Computed values

## tetragonal Pb2FeOsO6 [I4mm, no. 107], (101) surface plane
r²SCAN results
γ_surf: 0.84 J/m²

## CaGeN2 [I-42d]
r²SCAN with the gap of HSE06, with independent particles results
highest principal refractive index n_max (λ → ∞): 2.24
effective single-oscillator energy: 8.2 eV

## monoclinic LiFeF4 [P21/c, no. 14]
derived from displacements and Berry phases for the dielectric response (r²SCAN+U) results
lowest IR-active phonon frequency: 147 1/cm

## TiO2-OI [Pbca, no. 61]
r²SCANh, of the electrons alone, at long wavelengths results
double refraction: 0.072
index of refraction: 2.569
measured: size of the birefringence 0.12 (brookite), refractive index 2.583 (brookite, single crystal, lower of two listed indices)

## CoPd2Ag [P-6m2]
r²SCAN results
max. atomic moment: 2.26 μB
volume magnetization μ0M: 0.52 T
magnitude of the spin polarisation P at the Fermi energy: 67 %
energy advantage of parallel spin alignment over the best alternative arrangement: 7 meV per magnetic atom

## monoclinic Si7P8 [C2/m, no. 12]
HSEsol results
cell volume per atom: 21.5 Å³ per atom

## rhombohedral KAl2SnBi3 [R3m, no. 160], temperature: 300
Boltzmann equation in PET-MAD, on a structure that the potential relaxed and DFT didn't results
mean LTC at 300 K (phonon Boltzmann equation, machine-learned force field): 2.78 W/mK
highest principal lattice thermal conductivity at 300 K from the Peierls–Boltzmann equation with a machine-learned force field: 3.61 W/mK
lowest principal lattice thermal conductivity (LTC) at 300 K from a phonon BTE calculation with a machine learning potential (MLP): 1.14 W/mK
ratio of maximum to minimum directional lattice thermal conductivity at 300 K from the Boltzmann transport equation with a machine learning interatomic potential: 3.17
mean phonon thermal conductivity κph at 300 K for isotopically pure material (Boltzmann transport, machine-learned force field): 2.80 W/mK
mode-averaged relative phonon linewidth ⟨Γ/ω⟩ (MLFF + BTE, 300 K): 1.36 %

## trigonal Tl2Bi [P-3m1, no. 164]
PBEsol results
cell volume per atom: 29.7 Å³ per atom